Computed values

Crystal	Symmetry	measured	Theory	Enthalpy of formation [eV per atom]
Cu1 Ni2 O3	C2/m	-	HSE	-1.20
K4 O4 Pb1	P-1	-	GGA-PBE	-1.26
Rb3(OH)3·2H2O	Pm	-	GGA-PBEsol	-1.25
Be7B40C	P1	-	r²SCAN	-0.08
Be1 I4 Mg1	I-42m	-	r2SCAN+rVV10	-0.88
Ba6 O17 V2 W2	R-3m	-	r²SCAN	-3.04
BiRuTcO6	P-31c	-	r²SCAN	-1.36
Ca2 Lu2 O5	C2/m	-	r²SCAN	-3.53
Be1 Mn1 Pd3	Pm-3m	-	r²SCAN	-0.24
Fe1 K3 O4	I-42m	-	GGA-PBE	-1.41
Be4 Cr3 N7	R3	-	r²SCAN	-0.75
Hf1 Sb3 Sn1 Zr4	C2/m	-	r²SCAN	-0.71
Bi4 Sn1 Te7	P-3m1	formation enthalpy = -255.8 kJ/mol (298 K, EMF)	optB86b-vdW	-0.24
Cu3SbSe3	R-3	Cu3SbSe3 (Pnma): formation enthalpy = -164 kJ/mol (298 K, EMF)	r²SCAN	-0.14
Ag5 Cl9 Hg2	P-1	-	r²SCAN	-0.68
O12 Si5 Ti1	I222	-	r²SCAN	-3.02